{"formula": "tetragonal Mg4Pt15In", "sg": "#123", "xc": "r2SCAN", "plasma frequency [eV]": 5.05, "r.m.s. Fermi speed [×10⁵ m/s]": 4.06, "figure of merit ρ_0λ [×10⁻¹⁶ Ω m²]": 8.98, "plasma frequency along the direction where it is lowest [eV]": 4.11, "maximum plasma frequency [eV]": 5.46, "product of bulk resistivity and mean free path (ρ_0λ) along the optimal axis [×10⁻¹⁶ Ω m²]": 7.68}